Calculations on WRe2B in #63 with linear response in PBEsol yield an electron-phonon mass enhancement parameter λ of 0.46.
Calculations on RaBa in #221 with linear response in PBEsol yield an electron-phonon mass enhancement parameter λ of 0.27.
Calculations on LiCaAuSn in #216 with linear response in PBEsol yield an electron-phonon mass enhancement parameter λ of 0.14.
With linear response in r2SCAN, we obtain for Sc3Mg2In in #164 an electron-phonon mass enhancement parameter λ of 0.21.
With linear response in PBEsol, we obtain for PdPt3 in #194 an electron-phonon mass enhancement parameter λ of 0.61.
Calculations on Li5AgSi2 in #115 with linear response in r2SCAN yield an electron-phonon mass enhancement parameter λ of 0.42.
Calculations on AuCu3-type LaBi3 with linear response in PBEsol yield an electron-phonon mass enhancement parameter λ of 0.82.
Calculations on dibarium nitride in #166 with linear response in PBEsol yield an electron-phonon mass enhancement parameter λ of 0.54.